{"compound": "initially bare rutile SnO2(110) surface at HF coverage of 3.1 nm⁻²", "system": "removal of one surface atom as H2O(g), simulation cell with a 1.29 nm² cross-section parallel to the surface", "method": "rev-vdW-DF2//r2SCAN+rVV10", "remark": "not checked against measurements; an upper bound; sensitive to the slab's thickness", "removal energy at the easiest site found, with any ligands taken from the surface [eV]": 3.36}
{"compound": "amorphous InGaZnO_x (In/Ga/Zn molar ratio 2/1/1)", "system": "O atom (bonded to 3 In and 1 Zn; to 2 In and 1 Zn without the defect; 3.20 Å from the defect) at an O vacancy with one H 2.6 Å away (charge -1; as H on metal; the missing O was bonded to 1 In, 1 Ga and 2 Zn; the metals nearest to the vacant site are Ga at 1.6 Å, In at 1.7 Å, Zn at 2.2 Å, Zn at 2.3 Å and Zn at 3.6 Å)", "method": "HSE06 on r2SCAN geometries", "remark": "such values missed their lab check; a learned potential made the glass; metals trap two of the electrons, and in HSE06 such forms are almost never as stable as charge +1", "¹⁷O quadrupole coupling constant (C_Q) [MHz]": 4.39}